{"compound": "Ag1 Ir1 Sc2", "space_group": "Fm-3m", "system": "(110) face, 9.3 Å slab", "method": "GGA-PBEsol", "density of states N(E) averaged over approximately EF ± 0.2 eV [states/eV per atom]": 0.673}
{"compound": "Ag3 Ga1 Sr1", "space_group": "I4mm", "system": "(100) face, 9.4 Å slab", "method": "GGA-PBEsol", "remark": "doubtful", "density of states N(E) averaged over approximately EF ± 0.2 eV [states/eV per atom]": 0.441}
{"compound": "Cu2 Ga1 Ge1 La1", "space_group": "P4/nmm", "system": "(100) face, 4.2 Å slab", "method": "r²SCAN", "density of states N(E) averaged over approximately EF ± 0.2 eV [states/eV per atom]": 0.876}
{"compound": "SrPt2CuGa", "space_group": "I-4m2", "system": "(100) surface, 6.3 Å film", "method": "r2SCAN+SOC", "remark": "doubtful", "density of states N(E) averaged over approximately EF ± 0.2 eV [states/eV per atom]": 0.343}
{"compound": "As1 Cu3 Te4", "space_group": "Pmn2₁", "system": "(010) face, 14.3 Å slab", "method": "HSE", "density of states N(E) averaged over approximately EF ± 0.2 eV [states/eV per atom]": 0.392}
{"compound": "C4 Nb1 Ta2 Ti1", "space_group": "P4mm", "system": "(110) face, 8.8 Å slab", "method": "GGA-PBEsol", "density of states N(E) averaged over approximately EF ± 0.2 eV [states/eV per atom]": 0.305}
{"compound": "Pd1 Sn1", "system": "(110) slab, thickness ≈ 10 Å, Si substituted for the outermost Sn", "method": "rev-vdW-DF2", "density of states N(E) averaged over approximately EF ± 0.2 eV [states/eV per atom]": 0.341}
{"compound": "ordered Zr₀.₅Ti₀.₅As", "space_group": "R3m", "system": "(11-20) face, 7.3 Å slab", "method": "BLYP", "density of states N(E) averaged over approximately EF ± 0.2 eV [states/eV per atom]": 0.628}
{"compound": "Ca2 Ir2 Ni1", "space_group": "Immm", "system": "(100) face, 4.3 Å slab", "method": "DFT-LDA", "remark": "doubtful: the average over energy may be far from the value at the Fermi level itself, and can even change the other way", "density of states N(E) averaged over approximately EF ± 0.2 eV [states/eV per atom]": 1.128}
{"compound": "UOs2", "space_group": "P63/mmc", "system": "(10-10) surface, 9.3 Å film", "method": "r²SCAN", "density of states N(E) averaged over approximately EF ± 0.2 eV [states/eV per atom]": 1.858}
{"compound": "NbFeGe", "space_group": "Pnma", "system": "(100) surface, 12.5 Å film", "method": "r²SCAN", "density of states N(E) averaged over approximately EF ± 0.2 eV [states/eV per atom]": 0.796}
{"compound": "Al2 Ga1 La1 Pd1", "system": "(100) slab, t_film ≈ 9 Å, surface ∥ parent {100}_tet, Si replacing the outermost Al", "method": "HSE", "density of states N(E) averaged over approximately EF ± 0.2 eV [states/eV per atom]": 0.386}